Calculated properties

According to PBEsol, zirconium atoms randomly occupying aluminum lattice sites in aluminium (#225) (12.0 per 100 lattice sites) has a density of 3.40 g/cm³ and a volume change from the perfect crystal with as many sites (uncertain by 0.5 points or more) of 4.7 %. According to r2SCAN+rVV10, O-deficient t-Hf0.5Zr0.5O2 (P42/nmc) with 3.12% of O sites vacant and uncompensated (clamped to the polar phase's (001) plane at -2% biaxial strain, in its own lowest orientation, one quasi-random Hf16Zr16O62 cell) has a density of 8.347 g/cm³ and an effective polar phonon frequency of 183 cm-1. At the PBEsol level, silver atoms randomly occupying molybdenum lattice sites in molybdenum (#229) (6.0 per 100 lattice sites) shows a density of 10.5 g/cm³ and a volume change from the perfect crystal with as many sites (uncertain by 0.5 points or more) of 0.4 %. At the r2SCAN+rVV10 level, polar orthorhombic (Pca21) HfO2 with Ho on 6.25% of the cation sites and compensating vacancies on 1.56% of the O sites (stress-free, one quasi-random Hf30Ho2O63 cell) shows a density of 10.374 g/cm³ and an effective polar phonon frequency of 305 cm-1. At the rev-vdW-DF2 level, solid Mn2(C9H20N3)2(hmds)2 (C9H20N3 has SMILES CCN(CC)C(=[N-])N(CC)CC) (molecular crystal, space group P-1, 2 formula units per primitive cell) (remark: the crystal's bond lengths may be wrong, to judge by measurements) shows a density of 1.175 g/cm³. According to r2SCAN+rVV10, monoclinic (P21/c) ZrO2 with C on 3.12% of the anion sites and compensating vacancies on 3.12% of the O sites (stress-free, Zr32C2O60 cell) has a density of 5.719 g/cm³ and an effective polar phonon frequency of 354 cm-1. At the rev-vdW-DF2 level, solid Bi(C3H5O)3 (C3H5O has SMILES C=CC[O-]) (molecules joined by long bonds, space group P-1, 8 formula units per primitive cell, an ordered model of a disordered crystal) shows a density of 2.238 g/cm³. At the r2SCAN+rVV10 level, (Mg, Mo) co-doped monoclinic ZrO2 (P21/c) with 6.25% Mg and 6.25% Mo on the cation sites (stress-free, one quasi-random Zr28Mg2Mo2O64 cell) shows a density of 5.727 g/cm³ and an effective polar phonon frequency of 336 cm-1.